crystal, symmetry, system, theory, result
Cu2AgAu, Cm, -, DFT (r2SCAN), PDOS(EF) of copper 3d orbitals per eV per atom of Cu 0.089; PDOS(EF) of silver 4d orbitals per eV per atom of Ag 0.044; PDOS(EF) of gold 5d orbitals per eV per atom of Au 0.10
Ti5CoGa4, #123, -, DFT (r2SCAN), worst-axis resistivity scaling figure of merit ρ0 × λ 55.9 ×10⁻¹⁶ Ω m²
nickel(IV) fluoride, #12, -, r²SCAN+U+rVV10, hole effective mass along the b axis 5.3 m₀; effective mass of holes in the a direction 5.5 m₀
Nb4Ru4Ir5, #87, -, DFT (r2SCAN), Drude plasma frequency 3.39 eV; √⟨v_F²⟩ 3.49 ×10⁵ m/s; ρ·λ 16.3 ×10⁻¹⁶ Ω m²; lowest free-carrier plasma energy 2.91 eV; largest principal plasma frequency 4.19 eV; resistivity–mean free path product along the best axis 10.7 ×10⁻¹⁶ Ω m²
Ti2TaB4, #71, -, DFT (r2SCAN), elastic constant C11 614 GPa; elastic constant C12 137 GPa; elastic constant C13 75.7 GPa; elastic constant C22 478 GPa; elastic constant C23 129 GPa; elastic constant C33 544 GPa
Ho2Al3Si2, C2/m, -, DFT (r2SCAN), interband ε2 at 3 eV 21; interband ε2 at 5 eV 8.9
LaGa2Al3, C2/m, -, DFT (r2SCAN), σ_abs/V for a small spherical nanoparticle in water at λ = 400–700 nm 10 μm²/μm³; σ_abs/V for a small spherical nanoparticle in water at λ = 700–1350 nm 3.1 μm²/μm³
ordered Ba0.5Sr0.5As2, #6, -, hybrid DFT (HSE06), theoretical VBM–CBM gap 0.00 eV
Y2ZnO4, #12, -, DFT (r2SCAN), elastic constant C11 242 GPa; elastic constant C12 109 GPa; elastic constant C13 88.3 GPa; elastic constant C22 191 GPa; elastic constant C23 82.7 GPa; elastic constant C33 229 GPa
Zr2RhIr3Si4, #115, -, DFT (r2SCAN), V/N 15.7 A^3/atom
La2Si, #12, -, DFT (r2SCAN), enthalpy of formation -0.57 eV atom⁻¹
Fe2IrPd, #47, 193Ir Mössbauer resonance, DFT (r2SCAN), Ir Mössbauer isomer shift with respect to iridium metal 0.61 mm/s